We ran DFT-HSE06 on germanium replacing silicon paired with magnesium replacing silicon in α-quartz SiO₂ (ground-state configuration in each charge state) (remark: not checked against measurements) and found that its (1−/2−) double acceptor level above the valence band is 3.00 eV, its pressure coefficient of ε(-1/-2) − EV is 9 meV/GPa and its rate of change with pressure of EC − ET for the (-1/-2) level is 96 meV/GPa. We ran DD-r2SCAN on carbon replacing oxygen paired with hydrogen in an interstitial position in ZrHfO₄ (Pc, no. 7) (O site, 1 Hf + 2 Zr neighbours at a mean 2.11 Å, net moment 0 μB at charge +1 and 1 μB at charge 0) (remark: one charge is never the lowest (negative U)) and found that its (1+/0) donor level above the valence band is 3.47 eV and its (1+/0) donor level below the conduction band is 2.86 eV. When nitrogen replacing oxygen in anatase TiO₂ (net magnetization 1 μB (q = 0), 0 μB (q = -1)) is calculated with HISS (remark: one charge is never the lowest (negative U); this method missed its lab check), the (0/1−) acceptor level above the valence band is 2.38 eV and the (0/1−) acceptor level below the conduction band is 2.09 eV. Experimentally, TiO2 (phase not stated) has a defect level above the valence band of 750 meV (for N, acceptor, N 2p states). When Si on Sb's site in stibnite Sb2S3 (Pnma) (on the 4c site with 5 S neighbours at a mean 2.70 Å) is calculated with DFT-HSE06 (remark: not checked against measurements), the (1+/1−) transition level above the valence band is 1.44 eV and the (1+/1−) transition level below the conduction band is 0.40 eV. When cobalt in an interstitial position in CuAu-I AlGaAs₂ (ordered alloy) is calculated with DD-RSH-CAM (remark: a lower state may be missing; less sure for a partly filled d or f shell; this method missed its lab check), the (2+/1+) double donor level above the valence band is 0.43 eV and the (2+/1+) double donor level below the conduction band is 1.58 eV. When B on Ga's site next to a vacancy of As in zinc-blende GaAs (F-43m) (net spin 1 μB at charge 0 and 0 μB at charge -1, in a metastable form at charge 0) is calculated with DFT-r2SCAN (remark: the same atoms are lower as another defect; the pair isn't bound at some charges; this method missed its lab check), the (0/1−) acceptor level above the valence band is 0.69 eV and the (0/1−) acceptor level below the conduction band is 0.27 eV. When Zn on Si's site in zinc-blende SiGe (F-43m) (an ordered alloy, net spin 2 μB at charge 0 and 1 μB at charge -1) is calculated with HISS (remark: the spin is unsure; this method missed its lab check), the (0/1−) acceptor level above the valence band is 0.16 eV and the (0/1−) acceptor level below the conduction band is 1.19 eV. When Au on W's site in 2H-WS2 (P63/mmc) is calculated with G₀W₀@r2SCAN + r2SCAN+rVV10 relaxation energies (remark: spin-orbit coupling matters here, and is left out; less sure for a partly filled d or f shell; not converged with the cell's size; not checked against measurements), the (1+/0) donor level above the valence band is 0.12 eV. We ran DFT-HSE06 on germanium replacing silicon paired with magnesium replacing silicon in 4H-SiC (on a hexagonal Si lattice site and a quasi-cubic Si lattice site, respectively, total spin moment 1 μB in the -1 charge state and 0 μB in the -2 charge state) (remark: the pair isn't bound at some charges) and found that its (1−/2−) double acceptor level above the valence band is 1.21 eV and its (1−/2−) double acceptor level below the conduction band is 1.93 eV. We ran r2SCAN+rVV10+SOC on Al_Sn point defect in suspended monolayer SnO (remark: such values missed their lab check) and found that its (1+/0) donor level above the valence band is 2.12 eV, its (1+/0) donor level below the conduction band is 1.29 eV and its ε(+1/0) − E_vac is -3.74 eV. When nickel in an interstitial position in B-Nb₂O₅ is calculated with r2SCAN with HSE06 band edges (remark: a lower state may be missing; less sure for a partly filled d or f shell; a charge may not be stable; the host's gap is unsure), the (4+/3+) transition level above the valence band is 1.37 eV, the (4+/3+) transition level below the conduction band is 2.69 eV, the (3+/2+) triple donor level above the valence band is 1.52 eV, the (3+/2+) triple donor level below the conduction band is 2.54 eV, the (2+/1+) double donor level above the valence band is 3.58 eV and the (2+/1+) double donor level below the conduction band is 0.48 eV. When interstitial Ti in amorphous SiO₂ (mean over the most stable site of each cell) is calculated with DFT-r2SCAN (remark: not checked against measurements; a learned potential made the glass), the (3+/2+) triple donor level above the valence band is 1.13 eV, the (2+/1+) double donor level above the valence band is 2.30 eV and the (1+/0) donor level above the valence band is 3.95 eV. We ran DFT-r2SCAN on a tellurium vacancy paired with hydrogen in an interstitial position in zinc-blende CdTe (F4̄3m, no. 216) (ground-state configuration in each charge state) (remark: the pair may not be bound; one charge would lose its carrier to a band; not checked against measurements) and found that its (3+/1+) transition level above the valence band is -0.25 eV, its pressure coefficient of ε(+3/+1) − EV is -194 meV/GPa and its rate of change with pressure of EC − ET for the (+3/+1) level is 274 meV/GPa. We ran DFT-r2SCAN on germanium replacing aluminum paired with a nitrogen vacancy in wurtzite AlN (P6₃mc, no. 186) (overall spin moment 1 μB when the defect charge is -1, 0 μB when it is -2, metastable arrangement when it is -1) (remark: one charge is never the lowest (negative U); this method missed its lab check) and found that its (1−/2−) double acceptor level above the valence band is 3.64 eV and its (1−/2−) double acceptor level below the conduction band is 1.27 eV. When hydrogen replacing arsenic in Al₂SbAs (P4̄m2, no. 115) (ordered alloy) is calculated with DD-RSH-CAM (remark: spin-orbit coupling matters here, and is left out; a lower state may be missing), the (2+/0) transition level above the valence band is 0.41 eV and the (2+/0) transition level below the conduction band is 1.01 eV. We ran r2SCAN with HSE06 band edges on interstitial Mg in luzonite Ga3AlAs4 (P-43m) (an ordered alloy) (remark: a lower state may be missing; the guest may have taken a host atom's site) and found that its (2+/0) transition level above the valence band is 1.14 eV and its (2+/0) transition level below the conduction band is 0.54 eV. When Hg on Ga's site in zinc-blende GaP (F-43m) (net spin 1 μB at charge 0 and 0 μB at charge -1) is calculated with DFT-HSE06 (remark: depends on the cell's size), the (0/1−) acceptor level above the valence band is 0.18 eV and the (0/1−) acceptor level below the conduction band is 2.08 eV. We ran DD-r2SCAN on carbon replacing nitrogen in Si₂N₂O (Cmc2₁, no. 36) (net magnetization 1 μB (q = 0), 0 μB (q = -1)) and found that its (0/1−) acceptor level above the valence band is 3.65 eV and its (0/1−) acceptor level below the conduction band is 4.40 eV. When beryllium replacing gallium paired with lithium in an interstitial position in β-Ga₂O₃ (C2/m, no. 12) (ground-state configuration in each charge state) is calculated with DD-r2SCAN (remark: not checked against measurements), the (1+/0) donor level above the valence band is 1.28 eV, the pressure coefficient of ε(+1/0) − EV is -5 meV/GPa and the rate of change with pressure of EC − ET for the (+1/0) level is 50 meV/GPa. We ran r2SCAN with HSE06 band edges on niobium replacing indium in AlInP₂ (P4̄m2, no. 115) (remark: less sure for a partly filled d or f shell; a charge may not be stable) and found that its (2+/1+) double donor level above the valence band is 0.26 eV, its (2+/1+) double donor level below the conduction band is 2.00 eV, its (0/1−) acceptor level above the valence band is 2.20 eV and its (0/1−) acceptor level below the conduction band is 0.06 eV. When zinc replacing zirconium in ZrO₂ (Pca2₁, no. 29) is calculated with r2SCAN with HSE06 band edges (remark: the host's gap may be too narrow; the carriers probably lie mostly on the host's atoms), the (2+/0) transition level above the valence band is 0.94 eV, the (2+/0) transition level below the conduction band is 4.55 eV, the (0/2−) transition level above the valence band is 1.29 eV and the (0/2−) transition level below the conduction band is 4.21 eV. When a substitutional magnesium dopant paired with a single vacancy in diamond (C) (net magnetization 3 μB (q = -1), 2 μB (q = -2)) is calculated with DFT-r2SCAN (remark: the spin is unsure; this method missed its lab check), the (1−/2−) double acceptor level above the valence band is 2.51 eV and the (1−/2−) double acceptor level below the conduction band is 1.84 eV. We ran G₀W₀@r2SCAN + r2SCAN+rVV10 relaxation energies on boron in an interstitial position in GeAsSe (Pnna, no. 52) (remark: a lower state may be missing; a charge may not be stable; not converged with the cell's size; not checked against measurements) and found that its (0/1−) acceptor level above the valence band is 1.53 eV and its (1−/2−) double acceptor level above the valence band is 2.23 eV. We ran r2SCAN with HSE06 band edges on palladium in an interstitial position in hexagonal GeO₂ (remark: a lower state may be missing; less sure for a partly filled d or f shell; the host's gap may be too narrow) and found that its (1+/0) donor level above the valence band is 3.81 eV and its (1+/0) donor level below the conduction band is 1.67 eV.